Simulation summary

rutile GeO₂, neutral Hᵢ, Ge-rich case, periodic cell with 24 atoms by PBE (remark: doubtful: it includes the strain energy of another functional's geometry) -> formation energy 1.87 eV
Hf₂W₂AlC₃ (space group P3̄m1, no. 164), neutral W_Hf (3-fold site), 48-atom supercell, referenced to the pure elements by SevenNet-0 (machine-learned potential) -> formation energy 1.03 eV